Simulation summary

oxygen vacancy (V_O) in the vicinity of the Al2O3/GaN(0001) interface, 4.8 Å from the Ga-face GaN (0001) interface (interface 1) into the amorphous Al2O3
functional: HISS
remark: one site in one model; one charge is only metastable; includes a wider rearrangement of the stack; the defect moves or rebonds away from this site; a lower structure may be missing; the same calculation in HSE06 missed its lab check
(+2/+1) charge transition level above the VBM of GaN: 5.00 eV

N vacancy plus F close to the interface between Si3N4 and a polar face of GaN, 1.4 Å from the N-face GaN (000-1) interface (interface 2) into the amorphous Si3N4
functional: TASK
remark: one site in one model; the same calculation in HSE06 missed its lab check
(+2/0) charge transition level above the VBM of GaN: 1.55 eV

an N vacancy with added H near the interface of Al2SiO5 on GaN(0001), 1.5 Å into the GaN from interface 1, the Ga face, (0001), of GaN against Al2SiO5
functional: DFT-r2SCAN
remark: one site in one model; one charge is only metastable; includes a wider rearrangement of the stack; its depth differs with its charge; the same calculation in HSE06 missed its lab check
(-1/-2) charge transition level above the VBM of GaN: 3.29 eV

near-interface V_Ga at HfO2/GaN(0001), 6.1 Å into the GaN from interface 1 (Ga-face (0001) GaN against HfO2), site bonded to 4 N
functional: DFT-HSE06
remark: one site in one model; a metastable level; a broken-symmetry spin state; this method missed its lab check
(+1/0) charge transition level above the VBM of GaN: 0.71 eV
energy from the +1/0 defect transition level up to the GaN CBM: 2.51 eV
thermodynamic transition level ε(+1/0) relative to the valence band maximum of amorphous HfO2: 1.82 eV
separation between the amorphous HfO2 conduction-band edge and the +1/0 trap level, EC − Et: 3.73 eV

N_O near the SiO2/GaN heterointerface on the polar faces, 5.8 Å from the Ga-face GaN (0001) interface (interface 1) into the amorphous SiO2, bonded to 2 Si
functional: DFT-r2SCAN
remark: one site in one model; the same calculation in HSE06 missed its lab check
(0/-1) charge transition level above the VBM of GaN: 2.10 eV

Al vacancy near the heterointerface of Al0.5Ga0.5N grown pseudomorphically on GaN(0001), Ga-polar (0001) GaN/Al0.5Ga0.5N interface 1, 4.1 Å into the Al0.5Ga0.5N, site with 4 N bonds
functional: TASK
remark: one site in one model; the same calculation in HSE06 missed its lab check
(0/-1) charge transition level above the VBM of GaN: 0.89 eV
(-1/-2) charge transition level above the VBM of GaN: 1.34 eV
(-2/-3) charge transition level above the VBM of GaN: 1.62 eV

nitrogen vacancy with added hydrogen near the interface of pseudomorphic Al0.25Ga0.75N on GaN(0001), 1.0 Å into the Al0.25Ga0.75N from interface 1, the Ga face, (0001), of GaN against Al0.25Ga0.75N
functional: HISS
remark: one site in one model; a metastable level in HSE06; the passivant doesn't stay bonded at the defect; the same calculation in HSE06 missed its lab check
(+2/+1) charge transition level above the VBM of GaN: 3.05 eV